Task: estimate the AM05 result for orthorhombic Ni2CoAl5 (Imm2).
Answer: density of electronic states g(E) within roughly 0.2 eV on either side of the Fermi level 0.352 states/eV per atom

Q: What does DFT (LDA) give for C16H22Br6F2N2Si (P-1) (remark: doubtful)?
A: The hole eff. mass (directional harmonic avg.) is 4.797 mₑ.

Q: What does rev-vdW-DF2 give for HBr phase III (+1.2% biaxial strain in the (001) plane)?
A: The electron band mass is 0.37 mₑ.

Q: What does MACE-MPA-0 (machine-learned potential) give for orthorhombic NiIn2O4 (Imma)?
A: The modulus of rigidity (Hill average) is 46.71 GPa, the Young's modulus E in the Hill approximation is 126.5 GPa, the ν_VRH is 0.354, the polycrystalline longitudinal elastic wave velocity v_l is 5.660 km s⁻¹, the shear sound speed (polycrystalline) is 2.691 km s⁻¹ and the elastic Debye temperature θ_D is 383.7 K.